- rhombohedral Tl$_{4}$SnSe$_{8}$ in R3m, No. 160: PET-MAD-S 1.6 (machine-learned potential) formation energy -0.23 eV/atom